At the r²SCAN level, Li2Pd2Cd2InSn in P-4m2 shows a Pd 4d PDOS per atom integrated over occupied states of 9.5, a mean energy of the filled palladium 4d states measured from the Fermi level of -3.27 eV, a Cd 4d PDOS per atom integrated over occupied states of 10, a mean energy of the filled cadmium 4d states measured from the Fermi level of -9.30 eV, an In 5s PDOS per atom integrated over occupied states of 1.3 and a mean energy of the filled indium 5s states measured from the Fermi level of -5.95 eV.
According to r²SCAN, Zr3Ti2 in C2/c, #15 has a plasma energy ħω_p of 2.44 eV, a Fermi-surface rms average of vF of 2.38 ×10⁵ m/s, a ρ·λ of 21.8 ×10⁻¹⁶ Ω m², a minimum plasma energy ħω_p of 2.28 eV, an ωp,max of 2.68 eV and a product of resistivity and electron mean free path along the most favourable axis of 18.2 ×10⁻¹⁶ Ω m².
At the r2SCAN+U level, KNa2CoO4 in I-42m, #121 shows a computed electronic band gap of 1.15 eV.
At the r2SCAN+rVV10 level, C12H32Br2CoO10 in P-1, #2 shows an average atomic basin volume of cobalt from Bader analysis of 9.8 Å^3, an average atomic basin volume of hydrogen from Bader analysis of 5.5 Å^3, an average atomic basin volume of carbon from Bader analysis of 7.6 Å^3, an average atomic basin volume of oxygen from Bader analysis of 14.5 Å^3 and an average atomic basin volume of bromine from Bader analysis of 39.5 Å^3.
At the r²SCAN level, Zr4Ag5 in I4/mmm, #139 shows a cell volume per atom of 20.0 Å3/atom.
At the r²SCAN level, Nb2IrPd2 in Immm, #71 shows a volume-normalized absorption cross section of a small nanosphere in water (400–700 nm) of 10 μm²/μm³ and a volume-normalized absorption cross section of a small nanosphere in water (700–1350 nm) of 4.3 μm²/μm³.
According to r2SCAN+rVV10, lead diselenide in I4/mcm, #140 has a threshold photon energy ħω_ib for interband absorption of 0.45 eV, an opaque-surface solar absorptance α_sol of 61 %, a daylight transmittance of a 10 nm film of 36 %, a spectral extent of optical hyperbolicity of 0.00 eV and an average imaginary part of the interband relative permittivity (800–2500 nm) of 5.0.
According to HSE, Rb2Te2 in Pbam, #55 has a computed smallest direct band-gap energy Eg,dir of 1.74 eV, a computed band gap with SOC of 1.59 eV and a computed smallest direct gap including spin–orbit coupling (SOC) of 1.68 eV.